First-principles data

Compound, System, Functional, Remark, Result
Ti solute at the Σ13(510)[001] symmetric tilt grain boundary of fcc Cu, "taking the place of copper atoms, 1.02 solute atoms per square nanometre", PBEsol + Landauer transport, the same calculation in r2SCAN missed its lab check on pure metals' clean boundaries; what a magnetic solute adds depends strongly on the functional; the functionals differ on the solute's moment; may not be converged; its magnetic state is unsure, RA_doped − RA_clean 0.135 fΩ m²; areal resistance 0.246 fΩ m²; average electron reflection coefficient 21.8 %; conductance per area from the Landauer formula 0.8854 ×10¹⁵ S/m²
F solute at the fcc Rh Σ3 (111)[1-10] STGB (coherent twin), "taking the place of rhodium atoms, 1.33 solute atoms per square nanometre", r2SCAN + Landauer transport, this method missed its lab check on pure metals' clean boundaries; may not be converged, RA_doped − RA_clean 0.0985 fΩ m²; areal resistance 0.172 fΩ m²; average electron reflection coefficient 27.6 %; conductance per area from the Landauer formula 1.602 ×10¹⁵ S/m²
bicrystal of bcc Mo with interstitial O at the asymmetric Σ33 33.6° boundary (-2 -13 5)∥(-3 -3 2), "site 2 of 90, sorted from most to least stable with an ML potential, 0.72 solute atoms nm⁻²", LAK + Landauer transport, the same calculation in r2SCAN missed its lab check on pure metals' clean boundaries, RA_doped − RA_clean 0.056 fΩ m²; areal resistance 0.943 fΩ m²; average probability that an electron coming from the (-2 -13 5) grain is reflected 52.8 %; average probability that an electron coming from the (-3 -3 2) grain is reflected 52.3 %; conductance per area from the Landauer formula 0.5570 ×10¹⁵ S/m²
P-doped (11-22)[1-100] symmetric tilt grain boundary in hcp Ru, "taking the place of ruthenium atoms, 4.23 solute atoms per square nanometre", r2SCAN + Landauer transport, this method missed its lab check on pure metals' clean boundaries; may not be converged, RA_doped − RA_clean 0.341 fΩ m²; areal resistance 0.733 fΩ m²; average electron reflection coefficient 55.2 %; conductance per area from the Landauer formula 0.7524 ×10¹⁵ S/m²
Al at the Σ5 (001) twist grain boundary in fcc Ir, "substituting for Ir, 1.35 solute atoms per nm²", r2SCAN + Landauer transport, this method missed its lab check on pure metals' clean boundaries; may not be converged, RA_doped − RA_clean 0.046 fΩ m²; areal resistance 0.650 fΩ m²; average electron reflection coefficient 56.9 %; conductance per area from the Landauer formula 0.8745 ×10¹⁵ S/m²
CsCl-type RuAl Σ3 (111)[1-10] symmetric tilt boundary with P replacing Al, solute coverage 3.24 atoms/nm², PBEsol + Landauer transport, the same calculation in r2SCAN missed its lab check on pure metals' clean boundaries; may not be converged, RA_doped − RA_clean -0.040 fΩ m²; areal resistance 1.46 fΩ m²; average electron reflection coefficient 66.8 %; conductance per area from the Landauer formula 0.4593 ×10¹⁵ S/m²
Cl substituting for Si at the Σ3 (112)[1-10] symmetric tilt grain boundary in fluorite CoSi2, 0.96 solute atoms per nm², r2SCAN + Landauer transport, this method missed its lab check on pure metals' clean boundaries; may not be converged, RA_doped − RA_clean -0.39 fΩ m²; areal resistance 1.32 fΩ m²; average electron reflection coefficient 51.6 %; conductance per area from the Landauer formula 0.3925 ×10¹⁵ S/m²